Computed values

crystal; space group; case; functional; remark; core-level Ta 4f binding-energy shift (relative to Ta on Mo's site at charge -1) [eV]
molybdenite (MoS2); P63/mmc; (Ta(Mo) + Cl(S)) complex, 2H polytype, at the measured lattice, charge 0, atom: Ta with 5 S at 2.42 to 2.43 Å and 1 Cl at 2.50 Å, part of the defect; HSE06 ΔSCF on r²SCAN geometries; "such values missed their lab check, which had only other elements; the frozen core may make Ta's shifts 10 to 20% too large"; 0.70